DFT results

Crystal; Symmetry; Case; Theory; Remark; Result
Si; #227; decohesion at a (111) layer of germanium atoms substituting for silicon, 1.95 Ge atoms/nm² (1 per 4 primitive surface cells), charge-neutral supercell, cleaved between atomic layers 2.36 Å apart; r2SCAN meta-GGA; -; "maximum local magnetic moment at a rigid opening of 1.4 Å 0.12 μB; maximum local magnetic moment at a rigid opening of 2.2 Å 0.29 μB; maximum local magnetic moment at large rigid separation 0.31 μB"
amorphous silicon oxycarbide with 9% C and no H (modelled as Si42C10O64); -; reaction Si-O + NH3 → Si-NH2 + H-O of one molecule with one Si-O bond, at one 1.68 Å bond picked for a low transition state and for a low product, with the attacked Si bonded to 3 O and 1 C, and the leaving O to 2 Si at an angle of 125° to the bond, at the transition state; r²SCAN+rVV10; the glass is a bond-switching model; "imaginary wavenumber ν̃‡ with the spectator glass atoms fixed 132 1/cm; distance of the departing oxygen atom from the attacked silicon atom 2.51 Å; Si–N distance (attacked atom to the molecule's N) 1.85 Å; N(molecule)–H(transferred) distance 1.07 Å; distance between the leaving O and the transferred H 1.57 Å"
amorphous SiCN:H with a hydrogen content of 39 at.% (simulation cell Si36N22C28H54); -; one N2 molecule, bottleneck of a single cell, ring of 12 Si + 5 C + 7 N, center 1.42 Å from nearest unperturbed host atom, min. contact N–H 2.06 Å; r²SCAN+rVV10; "not checked against measurements; the glass is a bond-switching model"; "E_TS − E_gas for permeation (TS: highest point of the easiest path through the glass, gas: free-gas reference state) 1.44 eV; percolation barrier for diffusion through the glass, measured from the deepest site 1.74 eV; zero-point vibrational energy correction to the permeation barrier height 0.06 eV"
transition state of the gas-phase reaction Ru(C2H5)Cp(CO) + HOSiH2OSiH2OH → RuH(OSiH2OSiH2OH)(C2H5)Cp(CO); -; "singlet path; second reactant: a molecular model of a pair of neighbouring silanols; surface modeled: silica"; ωB97X-D3(BJ); -; "abs(ν_imag) 1162 1/cm; net Hirshfeld charge on the first reactant moiety 0.29 e"
dissociative electron capture by gaseous ZnCl2(PH3) to give ZnCl(PH3) + Cl⁻; -; -; CCSD(T)//ωB97X-D3(BJ); not checked against measurements; E_th (thermochemical, 0 K) 1.08 eV
wurtzite AlN alloyed with Mg and Ta at 16.7% and 8.33% of the cation sites, respectively; -; zero stress, one Al36Mg8Ta4N48 special quasirandom structure (SQS); r²SCAN+rVV10; this method missed its lab check; piezoelectric coupling coefficient k_t^2 11.2 %
non-crystalline InGaZnO4; -; "O atom (neighbours Ga at 1.83 Å (which has 4 O), Zn at 2.04 Å (4 O), Zn at 2.11 Å (4 O), In at 2.33 Å (6 O); 2.58 Å from the defect) at interstitial H (charge 0; as H on metal; nearest metals Zn at 1.7 Å, Zn at 2.7 Å, Zn at 2.8 Å, Ga at 2.9 Å and Zn at 3.0 Å)"; LAK on r²SCAN geometries; "a learned potential made the glass; this form is never the stable one in HSE06"; "site-projected s spin magnetisation (PAW sphere) 0.003 electrons; p-orbital spin population in the atom's PAW sphere 0.058 electrons"
2H-MoS2; -; Al atom occupying a Mo lattice site; r²SCAN+rVV10; "the spin is unsure; a lower state may be missing"; "unpaired-spin count for q = -2 1; unpaired-spin count for q = -3 0.0; on-site magnetic moment of Al in the -2 charge state, integrated over the PAW sphere 0.00 μB"